We ran r²SCAN on AgMgPO4 [I-4] and found that its largest longitudinal piezoelectric stress constant is 0.24 C m⁻², its maximum longitudinal piezoelectric coefficient d33* is 5.9 pC/N, its maximum shear piezoelectric charge constant is 14.4 pC/N, its magnitude of the hydrostatic piezoelectric coefficient dh is 0.0 pC/N, its largest longitudinal piezoelectric voltage constant is 111 mV m/N and its highest thickness coupling coefficient k_t² is 1.1 %.